compound	case	functional	remark	E_B of occupied level 15 (numbered from the HOMO, degenerate levels grouped) [eV]	E_B of occupied level 16 (numbered from the HOMO, degenerate levels grouped) [eV]	E_B of occupied level 18 (numbered from the HOMO, degenerate levels grouped) [eV]
gaseous c-C5F10	name: decafluorocyclopentane	G0W0@ωB97X-D3(BJ)//ωB97X-D3(BJ)	not checked against measurements	39.0	39.5	40.7